At the PBE level, AuCuAl2 [P2/m] shows a DOS within ~0.2 eV of E_F of 0.319 states/eV per atom, a mean Fermi velocity ⟨v_F⟩ of 9.256 10⁵ m/s, an arithmetic mean of the Voigt and Reuss shear moduli of 27.53 GPa, a Hill Young's modulus E_H of 75.99 GPa, a Voigt-Reuss-Hill Poisson ratio ν_VRH of 0.380 and a longitudinal wave velocity of the polycrystalline aggregate of 4.112 km s⁻¹.
According to r²SCAN, face-centered cubic Ag has a DOS within ~0.2 eV of E_F of 0.257 states/eV per atom, a mean Fermi velocity ⟨v_F⟩ of 14.73 10⁵ m/s, a Drude plasma energy ħω_p averaged over directions of 9.343 eV and a direction-averaged ρλ of 8.494 10⁻¹⁶ Ω m². When it is measured, the plasma energy is 9.2 eV (optical constants).